DFT results

dhcp La (P63/mmc)
functional: r2SCAN
Debye temperature ΘD from the average sound velocity: 147.8 K
lab value: Debye temperature 140 K (hexagonal)

HILi2 (P4/mmm, No. 123)
functional: PBEsol
Debye temperature ΘD from the average sound velocity: 283.0 K

smithsonite (ZnCO3) (R-3c)
functional: PBEsol
Debye temperature ΘD from the average sound velocity: 557.0 K

Tc (Fm-3m, No. 225)
functional: PBEsol
Debye temperature ΘD from the average sound velocity: 491.6 K
lab value: Tc (A3, P63/mmc): Debye temperature 411 K

Al2CuIr (P4/mmm, No. 123)
functional: PBEsol
Debye temperature ΘD from the average sound velocity: 409.5 K

CNTaTi (P3m1, No. 156)
functional: PBEsol
Debye temperature ΘD from the average sound velocity: 606.5 K

AlCuNi (P3m1, No. 156)
functional: r2SCAN
Debye temperature ΘD from the average sound velocity: 429.8 K

Cs2FH (P4/mmm, No. 123)
functional: LDA
Debye temperature ΘD from the average sound velocity: 167.8 K
mixing energy relative to CsF and CsH in the Fm-3m structure: 19.58 meV atom⁻¹

Ga2Y (P6/mmm, No. 191)
functional: PBEsol
Debye temperature ΘD from the average sound velocity: 370.8 K

AsB2InP2 (P3m1, No. 156)
functional: PBEsol
Debye temperature ΘD from the average sound velocity: 392.9 K

ordered Cs0.75K0.25F (Pm-3m, No. 221)
functional: PET-OMAD-S (machine-learned potential)
Debye temperature ΘD from the average sound velocity: 188.2 K

Al2As3Ga (I-4m2, No. 119)
functional: PET-OMAD-S (machine-learned potential)
Debye temperature ΘD from the average sound velocity: 343.5 K

tetragonal H2Ti
functional: r2SCAN
Debye temperature ΘD from the average sound velocity: 439.4 K

Na2LiF3 (Immm)
functional: PBEsol
Debye temperature ΘD from the average sound velocity: 520.0 K

hexagonal NiSe (P63/mmc)
functional: PBEsol
Debye temperature ΘD from the average sound velocity: 274.5 K

Al2GaP3 (I-4m2, No. 119)
functional: PBEsol
Debye temperature ΘD from the average sound velocity: 489.4 K